First-principles data

* TiTaPd6 in P4/mmm: r²SCAN worst-axis ρ0λ 28.3 ×10⁻¹⁶ Ω m²
* Ba3Fe3N5 in P-1, No. 2: r²SCAN C44 48.2 GPa, C55 33.0 GPa, C66 27.5 GPa, C14 -5.3 GPa, C15 4.5 GPa, C16 9.0 GPa